Computed values

Sr2Ca3Rh2 (C2/m, No. 12) by r²SCAN → unscreened Drude plasma energy 3.02 eV, minimum principal-axis bare plasma energy ħω_p,min 2.80 eV, lowest volume plasmon energy E_p 5.95 eV, LSPR quality factor −ε′/ε″ (λ = 633 nm) 0.18, opaque-surface solar absorptance α_sol 46 %, fraction of daylight transmitted by a 10-nm-thick film 35 %
Zr2Mn3Ge (C2/m) by r²SCAN → Zr-4d N(E_F) per eV per Zr atom 0.77, Mn-3d N(E_F) per eV per Mn atom 0.70, Ge-4s N(E_F) per eV per Ge atom 0.013, Ge-4p N(E_F) per eV per Ge atom 0.16
Sc12MgNi6 (Im-3) by r²SCAN → Sc 3d orbital occupancy per atom 1.9, occupied Sc 3d band center relative to the Fermi level -1.40 eV, Ni 3d orbital occupancy per atom 8.9, occupied Ni 3d band center relative to the Fermi level -2.25 eV
Rb4OsO4 (I4/m, No. 87) by r²SCAN → average QTAIM charge of Rb 0.82 e, average QTAIM charge of Os 1.52 e, average QTAIM charge of O -1.20 e
Pr3Sb5O12 (I-43m) by r²SCAN → O 2p orbital occupancy per atom 5.0, VBM-referenced center of mass of the occupied O 2p partial DOS -2.68 eV
SrCaAu2As2 (P-3m1, No. 164) by r²SCAN → size of the Ca NMR quadrupolar coupling C_Q 0.106 MHz, highest Ca NQR frequency 0.023 MHz, EFG V_zz (As) -15.8 ×10²¹ V/m², quadrupole asymmetry parameter for arsenic 0.00, size of the As NMR quadrupolar coupling C_Q 119 MHz, highest As NQR frequency 59.6 MHz
Er5Si3 (P6_3/mcm, No. 193) by r²SCAN → lightness (L*) 74, a* 4, CIELAB yellow-blue coordinate b* -2, C* 4
KRhGeO4 (Imma, No. 74) by r²SCAN → atomic volume 12.3 Å^3/atom